Q: What does PBEsol give for Ge₆Si₁₇P (space group Cm)?
A: The calculated E_gap (HOMO-LUMO) is 0.000 eV.

Task: estimate the PBE0 result for a neutral O vacancy (next to 1 Ti and 1 Zr) in Pb2ZrTiO6 (space group Pmm2) (30-atom cell).
Answer: calculated E_gap (HOMO-LUMO) 2.396 eV

Task: estimate the HSE03 result for a Sb atom occupying a Se lattice site in Janus SnSSe (+0.75% biaxial strain in the (0001) plane, 1/9 doping) (remark: doubtful: the step to a band edge, which was taken from another method's bands, may not hold here).
Answer: calculated E_gap (HOMO-LUMO) 0.000 eV

Task: estimate the GFN1-xTB (tight binding) result for Ge₇Si (space group C2/m).
Answer: calculated E_gap (HOMO-LUMO) 0.149 eV

Q: What does r2SCAN give for a P atom occupying a Si lattice site in CrSi₂ (space group P6₄22) (substitution level 1/18)?
A: The calculated E_gap (HOMO-LUMO) is 0.128 eV.

Q: What does PBE+D3(BJ) give for a neutral Ge vacancy (next to 6 S) in Ge₄S₇Se (space group R3m) (24-atom supercell) (remark: doubtful: the moment doesn't fit the electron count, so bands are partly filled on this k-mesh)?
A: The calculated E_gap (HOMO-LUMO) is 0.000 eV.

Task: estimate the rev-vdW-DF2 result for MgSnSTe (space group R3m).
Answer: calculated E_gap (HOMO-LUMO) 0.193 eV and calculated largest E_g near the Fermi energy 0.203 eV

Task: estimate the r2SCAN result for a neutral As vacancy (next to 3 Al and 1 Ga) in Al₂GaPAs₂ (space group P3m1) (24-atom supercell) (remark: doubtful: the moment doesn't fit the electron count, so bands are partly filled on this k-mesh).
Answer: calculated E_gap (HOMO-LUMO) 0.000 eV

Task: estimate the HSE06 result for Ti substituting for Ga (site 4 of 5) in InGa5P5As (space group P3m1) (20% Ti).
Answer: calculated E_gap (HOMO-LUMO) 0.000 eV, net μ_spin per cell 1 μ_B and maximum site-projected spin moment 0.865 μ_B

Q: What does PBE give for a 2D form of InSbTe₃?
A: The calculated E_gap (HOMO-LUMO) is 0.022 eV.

Q: What does HSE06 give for a neutral interstitial H atom in VBi₂AsO₈ (space group C2) (24-atom supercell)?
A: The calculated E_gap (HOMO-LUMO) is 2.604 eV, the net μ_spin per cell is 1 μ_B and the maximum site-projected spin moment is 0.973 μ_B.

Task: estimate the HSE03 result for the neutral Sn self-interstitial in SnCs₂I₆ double perovskite (36-atom supercell).
Answer: calculated E_gap (HOMO-LUMO) 0.000 eV, net μ_spin per cell 0.000 μ_B and maximum site-projected spin moment 0.147 μ_B

Task: estimate the PBEsol0 result for Bi substituting for S (site 2 of 4) in WMoSe2S2 (space group P3m1) (1 in 12).
Answer: calculated E_gap (HOMO-LUMO) 0.523 eV, net μ_spin per cell 1 μ_B and maximum site-projected spin moment 0.124 μ_B

Q: What does PBEsol+D3(BJ) give for Ga2TeSe (space group P-6m2)?
A: The calculated E_gap (HOMO-LUMO) is 0.162 eV.

Task: estimate the WC result for a neutral Ga-on-In antisite (site 3 of 4) in GaIn₄As₅ (space group Cm) (30-atom supercell).
Answer: calculated E_gap (HOMO-LUMO) 0.000 eV

Q: What does PBEsol0 give for a Nd atom occupying a Ce lattice site in ceria (CeO₂) (space group Fm3̄m) (substitution level 1/8)?
A: The calculated E_gap (HOMO-LUMO) is 0.000 eV, the net μ_spin per cell is 2 μ_B and the maximum site-projected spin moment is 2.565 μ_B.

Task: estimate the rVV10 result for a sheet of ZnIn2S4.
Answer: calculated E_gap (HOMO-LUMO) 0.000 eV

Task: estimate the PBEsol result for a neutral Ge-on-Si antisite (next to 4 Si) in SiGe (space group P3̄m1) (-1.2% biaxial strain in the (0001) plane, 32-atom supercell).
Answer: calculated E_gap (HOMO-LUMO) 0.018 eV

Q: What does r2SCAN give for a Cl atom occupying a Se lattice site in a sheet of MoSSe (x_Cl = 25%)?
A: The calculated E_gap (HOMO-LUMO) is 0.000 eV.

Task: estimate the PBE0@PBE result for a neutral Al-on-B antisite in AlBN2 (space group P3m1) (under -1% of biaxial strain in the (0001) plane, 36-atom cell).
Answer: calculated E_gap (HOMO-LUMO) 6.118 eV

Q: What does revTPSS give for a neutral Se-on-Sn antisite in BiSnSbSe₄ (space group R3m) (28-atom supercell)?
A: The calculated E_gap (HOMO-LUMO) is 0.176 eV.

Q: What does PBEsol give for Sn substituting for In (site 2 of 5) in In5PAs4 (space group Cm) (1 in 15)?
A: The calculated E_gap (HOMO-LUMO) is 0.000 eV.

Q: What does PBE+D3 give for a neutral Sn interstitial in wurtzite SnC (space group P63mc) (36-atom cell)?
A: The calculated E_gap (HOMO-LUMO) is 0.000 eV.

Task: estimate the PBE result for a neutral interstitial H atom in AlGaAs₂ (space group P3m1) (36-atom supercell).
Answer: calculated E_gap (HOMO-LUMO) 0.000 eV